Simulation summary

Formula; Space group; Method; Electronic density of states near the Fermi level (within about 0.2 eV) [states/eV per atom]; Average v_F [10⁵ m/s]; Electron spin polarization in an energy window around E_F [%]; Largest single-site spin moment (m_max) [μB]; expt.
L10 CoNi; P4/mmm; r²SCAN; 0.710; 4.394; -64.48; 1.926; CoNi (Fm-3m): ordered moment = 1.8 μB (for Co, neutron diffraction)